rev-vdW-DF2 predicts that the carbon-depositing step CNH* → NH* + C* on the (0001) face of ruthenium (remark: not checked against measurements) has a surface reaction energy ΔE, each adsorbate in its own cell of -0.97 eV.

RPBE//r2SCAN+rVV10 predicts that the reaction Ru(chd)(CO)3 → Ru(CO)3* + chd* (Ru(chd)(CO)3 = tricarbonyl(1,3-cyclohexadiene)ruthenium) on bare molybdenum(110) (1.12 nm² surface unit cell) (remark: not checked against measurements) has a reaction energy from the separated reactants to the adsorbed products, with the surface annealed of -2.62 eV.

RPBE//rev-vdW-DF2 predicts that the decomposition of surface-bound CNH to surface-bound CN and hydrogen adatom on W(110) (remark: not checked against measurements) has a surface reaction energy ΔE, each adsorbate in its own cell of -0.83 eV.

r2SCAN+rVV10 predicts that the reaction O-H* + Mo(C6H6)2 → O-Mo(C6H6)(C6H6·H)* at a full inhibitor layer of bis(dimethylamino)dimethylsilane (bound by SiMe2(NMe2)2 + H* → SiC4H12N* + C2H7N; 2.1 per nm²), less one molecule per cell, on amorphous SiO2 with 4.1 OH per nm² (1.45 nm² cell) (remark: not checked against measurements; a structure isn't fully relaxed; one patch of a glass that a learned potential made; the reference layer relaxed to a lower form; the slab has a lower form) has an E(adsorbed products) − E(separated reactants) of -0.37 eV.